amorphous Ga-Zn oxide (Ga:Zn = 2:1), Ga atom (bonded to 4 O at 1.83 to 1.87 Å) (the highest in coupling of 3 such), defect-free, quenched sample 4 by HSE06 on r2SCAN geometries (remark: such values missed their lab check; a learned potential made the glass) -> C_Q(⁷¹Ga) 15.1 MHz
amorphous indium gallium oxide with an atomic In:Ga ratio of 2:1, Ga atom (bonded to 5 O at 1.85 to 2.29 Å), no defects, quench #4 by r²SCAN (remark: such values missed their lab check; a learned potential made the glass) -> C_Q(⁷¹Ga) 19.6 MHz, electric field gradient asymmetry parameter 0.78
Pb adatom on free-standing 1L 1H-WSe$_{2}$ with a WSe6 nanopore (one W and all six Se bonded to it absent), in its adsorbed configuration by r2SCAN+rVV10 -> atoms-in-molecules (AIM) charge on Pb -0.14 e, Pb magnetic moment (Hirshfeld) 0.02 μB, total magnetization 2 μB, closest Pb–W distance 3.09 Å
SiH$_{3}$ adsorbed on Ni-precovered (13.0 nm⁻²) Si-terminated NiSi$_{2}$(111), slab area 1.15 × 10⁻¹⁴ cm² per cell by RPBE//rev-vdW-DF2 (remark: the same calculation in rev-vdW-DF2 missed its lab check on clean surfaces) -> formation energy w.r.t. SiH$_{4}$(g) + H$_{2}$(g) -1.30 eV, ΔE$_{ads}$ relative to the clean surface (positive = weaker adsorption) -1.01 eV
ZnTe in F$\bar{4}$3m, zinc-site germanium, charge state 0, 1×10²⁰ defects per cm³ by HSE06 (partly with r2SCAN force constants) + T-matrix and Boltzmann transport (remark: the same calculation in r2SCAN missed its lab check; from a small supercell, whose images affect the defect strongly) -> κ$_{L}$ (300 K, boundary MFP 20 nm) 2.28 W m-1 K-1, κ$_{L}$ (300 K, boundary MFP 100 nm) 3.98 W m-1 K-1, κ$_{L}$ (300 K, boundary MFP 1000 nm) 5.87 W m-1 K-1
monoclinic HfO$_{2}$, lithium-strontium pair ($\mathrm{Li_{i}}$–$\mathrm{Sr_{Hf}}$), net magnetization 1 μB (q = +2), 0 μB (q = +1) by HISS (remark: the host itself traps this carrier about as well; this method missed its lab check) -> (2+/+) charge transition level above the VBM 0.85 eV, (2+/+) charge transition level below the CBM 5.72 eV
low-cristobalite SiO$_{2}$(101) carrying 4.9 single silanol (≡Si–OH) sites per nm², etch step (*O)2SiCl2 + Cl2(g) → (*O)SiCl3 + *OCl (Cl2 breaking the Si-O back bond; once the site has reacted with 1 HCl), simulation box with 1.63 nm² in-plane area by r2SCAN+rVV10 -> new Si-Cl bond length in the product 2.02 Å, new O-Cl bond length in the product 1.68 Å
pristine tungsten (110) substrate, C atom (bonded to H and 2 C, and to W of the surface; C-C 1.44 to 1.45 Å, C-surface W 2.52 Å; one of 2 alike) of intact adsorbed benzaldehyde, adsorption density 0.88 nm⁻² by r2SCAN ΔSCF on r2SCAN+rVV10 geometries (remark: its lab check passed, but had no case like this) -> C 1s binding energy (referenced to the Fermi level, calibrated to one measured line) 284.71 eV
H$_{3}$PO$_{4}$-assisted hydrolysis of the Si–N bond of SiF$_{2}$-NH in the SiF$_{2}$NH(SiH$_{2}$NH)$_{3}$ ring (a silicon nitride cluster model) in aqueous solution, associative pathway, 3 additional explicit waters, etchant concentration 1 mol/L by PBE0-D3(BJ)/SMD//B3LYP-D4 (remark: this method missed its lab check; ωB97M-V's Si-N barriers are far below those from measured etch rates) -> Gibbs energy of activation at 25 °C taken as the largest increase from the reactants or any preceding minimum 73.2 kJ mol⁻¹, log10 of the pseudo-first-order Eyring rate constant per bond in s⁻¹ at 25 °C and 1 mol/L etchant 0.0
otherwise H-terminated Ge(110), reaction SiH2CH3* + H* → SiH2* + CH4(g) (elimination from an adsorbed fragment; the group's CH3 leaves with the other site's H) at two bonded surface atoms (Ge-SiH2CH3 and Ge-H), slab model with a 1.36 nm² lateral cell by HSE06-D3(BJ)//r2SCAN+rVV10 (remark: not checked against measurements) -> ΔE‡ (from the start of the path) 2.57 eV
OH-terminated β-Ga$_{2}$O$_{3}$(010) with 5.8 terminal OH/nm² plus 5.8 bridging OH/nm², reaction O-H* + Ga(NMe2)3 → O-Ga(NMe2)2* + HNMe2 (first ligand exchange), slab model with a 1.37 nm² lateral cell by rev-vdW-DF2//r2SCAN+rVV10 (remark: r2SCAN+rVV10 missed its lab check on barriers; a higher saddle may lie on the way; other bonds change too; the saddle covers only a later part of the step; the saddle covers only part of the step) -> reverse reaction barrier relative to the adsorbed product state 0.14 eV
alpha-Al$_{2}$O$_{3}$ in R$\bar{3}$c, zirconium-silicon pair ($\mathrm{Zr_{Al}}$–$\mathrm{Si_{Al}}$), -1 charge state, S = 1/2, symmetry close to C1 by HSE06 (remark: this charge is never the stable one) -> net unpaired spin on all aluminum atoms combined 0.06 electrons, net unpaired spin on all oxygen atoms combined 0.29 electrons, net unpaired spin on all silicon atoms combined 0.01 electrons, net unpaired spin on all zirconium atoms combined 0.63 electrons
aqueous TaO(OH)$_{2}$-OTaO(OH)$_{2}$ + H$_{2}$O$_{2}$ reaction (Ta–O cleaved, etchant O–O bond preserved, Ta$_{2}$O$_{5}$ cluster model), plus 3 explicit H2O, etchant conc. 1 M, route beginning with attachment of the incoming group to the metal by ωB97M-V/C-PCM//B3LYP-D4 (remark: this method missed its lab check; the metal has fewer neighbors than in many solids, so may react far more easily than its film; the metal may hold too few waters; ωB97M-V's barriers on metals are below measured ones; forms with a further bridge, which can be much lower, were left out) -> ΔG‡ at 25 °C (maximum rise in G from the reactants or any prior on- or off-path minimum) 97.5 kJ mol⁻¹, log10 of the pseudo-first-order Eyring rate constant per bond in s⁻¹ at 25 °C and 1 mol/L etchant -4.3
Mo(110)-(2×1)-O surface, 0.5 ML O in threefold hollows, band of the up-and-down vibration of H bonded to three Mo (mixed with the in-plane vibration of H bonded to three Mo; one mode per cell) at the reacting site after the step H2S → SH* + H* (H2S dissociates at a bond to H), computational cell 1.1 nm² in area by PBEsol (remark: such values missed their lab check in r2SCAN+rVV10; the product may have lower forms) -> harmonic frequency 1337 cm-1
the intermediate in the aqueous cleavage of the Si-O bond of Si((CH2)3NH2)(OH)2-OSiH3 (a cluster model of a low-k film or a silane's monolayer) by H3PO4, 3 further explicit waters, etchant at 1 mol/L, associative path; at this point: adduct by B3LYP-D4/C-PCM -> distance between the central Si and the leaving O 1.750 Å
otherwise hydrogen-terminated Si(001)-2×1 surface, reaction C3H7* → H* + C3H6(g) (β-hydride elimination; the group's β H atom goes to the Si atom that bore the alkyl) at the two atoms of one dimer (Si-C3H7 and Si-H), simulation box cross-sectional area: 2.36 nm2 by transition-state theory on r2SCAN+rVV10 (remark: not checked against measurements) -> decadic logarithm of the unimolecular rate constant in s⁻¹ for barrier crossing at 400 °C -9.4, decadic logarithm of the unimolecular rate constant in s⁻¹ for barrier crossing at 600 °C -4.0, decadic logarithm of the unimolecular rate constant in s⁻¹ for barrier crossing at 800 °C -0.7, decadic logarithm of the unimolecular rate constant in s⁻¹ for barrier crossing at 1000 °C 1.6
reaction Ni(CO)4* → Ni(CO)3* + CO* on Ni-terminated δ-Ni2Si(100) (axes b < a < c) precovered with 4.8 I per nm², slab area 1.05 × 10⁻¹⁴ cm² per cell by RPBE//rev-vdW-DF2 (remark: the layer rearranges into a higher form than its reference, and a lower one may exist; it may split as it lands; the saddle has no imaginary mode on a rigid slab; the reactant is unbound in this method, so this means little) -> activation energy from the adsorbed reactant 0.02 eV
pristine ($\bar{1}$11) facet of m-ZrO$_{2}$, F atom (bonded to C, and to Zr of the surface; F-C 1.44 Å, F-surface Zr 2.56 Å; one of 2 alike) of intact adsorbed hexafluorobutadiene, adsorption density 0.75 nm⁻² by r2SCAN ΔSCF on r2SCAN+rVV10 geometries (remark: not checked against measurements; at best metastable, as a reacted form is lower) -> E$_{B}$(F 1s) minus mean E$_{B}$ of the 2 F bonded to C in gaseous C$_{4}$F$_{6}$ -2.48 eV, initial-state part of the F 1s BE shift, referenced to F bonded to C in gaseous C$_{4}$F$_{6}$, mean over 2 such atoms -0.70 eV, final-state effect on the F 1s BE shift, referenced to F bonded to C in the gas-phase C$_{4}$F$_{6}$ molecule (average of 2 such atoms) -1.78 eV
H transport along the coincidence interface of Ir(111) with TaN(0001) of WC type, Ta-terminated, commensurate 16:13 interface supercell, rotated 13.9°, TaN strained 2.7%/2.7% by r²SCAN (remark: this method missed its lab check; an idealized interface) -> substitutional H energy relative to the most stable H site there 1.51 eV, interstitial H energy relative to the most stable H site there 0.00 eV
the gas-phase protolysis MoOCl3F + HF → MoOCl2F2 + HCl by PBE0-D3(BJ)//ωB97X-D3(BJ) (remark: the same calculation in ωB97M-V missed its lab check on transition metals' reaction enthalpies) -> enthalpy change of the reaction at 298 K -11.6 kJ mol⁻¹
shorted capacitor of wurtzite Al0.67Sc0.33N (0001) on Pt(111) and under Nb-ended NbN(111), 8 cation planes thick, ordered alloy with zigzag chains of the rarer cation, fcc Pt and rock-salt NbN strained to fit the film, abrupt single-domain model, polarized toward the top interface by r2SCAN+rVV10 (remark: not checked against measurements; the top electrode is strained by up to 5.0%) -> out-of-plane strain at the film center relative to bulk with the same in-plane lattice parameters -1.2 %
SiH3Cl adsorbed on Si-terminated CoSi2(111) precovered with 6.3 CH2CHCH2 per nm², 1.12 nm² cell by rev-vdW-DF2 (remark: this method missed its lab check on clean surfaces; the surface itself rearranges; the search may have missed a lower arrangement of the layer) -> adsorption energy ΔE$_{ads}$ (exothermic negative) -0.34 eV, ΔE$_{ads}$ relative to the clean surface (positive = weaker adsorption) -0.05 eV
the gas-phase reaction MoO2(acac)2 + cyclo[NHSiH2NHSiH2] → MoO2(cyclo[NSiH2NHSiH2])(acac) + Hacac, second reactant: a molecular model of a silazane ring of two Si; surface modeled: silicon nitride; Hacac: acetylacetone (enol), acac: acetylacetonate by ωB97M-V//ωB97X-D3(BJ) (ωB97X-V for some structures) (remark: not checked against measurements; the saddle lies below the separated products; a structure keeps a stray imaginary mode) -> ΔH‡ (298 K, singlet path, vs. separated reactants) 7.0 kJ mol⁻¹
zinc-blende GaP in F-43m, Nb on Ga's site by r2SCAN with HSE06 band edges -> ZPL position for electron capture by a center of charge +1 1.71 eV, d$_{FC}$ (electron capture, initial charge state +1) 0.15 eV, mean energy of the phonons coupled to electron capture by a center of charge +1 31 meV, Huang–Rhys factor S (lower bound, electron capture, q = +1) 5.0, classical NMP barrier (e⁻ capture, initial charge state +1) 3.92 eV, luminescence band width at room temperature for capture of an electron by the defect with charge +1 0.22 eV